formula  case  method  remark  initial-state chemical shift of the O 1s binding energy from its mean in the defect-free film [eV]  initial-state contribution to the O 1s binding energy shift, referenced to the same atom with no defect present [eV]
amorphous In-Ga-Zn oxide (In:Ga:Zn = 2:1:3)  O atom (bonded to 2 In and 2 Zn; 3.31 Å from the defect) at an O vacancy holding one H (charge -1; as H on metal; the missing O was bonded to 1 In, 2 Ga and 1 Zn; nearest metals Ga at 1.3 Å, In at 1.7 Å, Zn at 2.7 Å, Ga at 3.1 Å and Zn at 3.3 Å)  r²SCAN  not checked against measurements; a learned potential made the glass; metals trap two of the electrons, and in HSE06 such forms are almost never as stable as charge +1; without the cell's charged background, about 0.2 eV higher per unit of positive charge; with the core hole its sign may differ  0.24  -0.06